{"compound": "CdI2-type silicon(IV) sulfide", "system": "silicon-site molybdenum (MoSi), 1 of 9 replaced", "method": "DFT-LDA", "remark": "doubtful", "net spin moment of the cell [μB]": 0.236, "largest spin moment on one atom [μB]": 0.227}
{"compound": "K2CaSnO4", "space_group": "P2/m", "system": "neutral Sn vacancy, 32-atom cell", "method": "GGA-PBEsol", "net spin moment of the cell [μB]": 4, "largest spin moment on one atom [μB]": 0.612}
{"compound": "angelellite (Fe4As2O11)", "system": "neutral oxygen vacancy (VO) (site 2 of 6), cell size N_atoms = 34", "method": "r2SCAN+rVV10", "remark": "not the ground state", "net spin moment of the cell [μB]": 40, "largest spin moment on one atom [μB]": 4.039}
{"compound": "Y3Sc4N7", "space_group": "#71", "system": "nitrogen-site carbon (CN) (site 3 of 4), 1 of 14 replaced", "method": "SOGGA11", "remark": "doubtful: the moment doesn't fit the electron count, so bands are partly filled on this k-mesh", "net spin moment of the cell [μB]": 0.751, "largest spin moment on one atom [μB]": 0.234}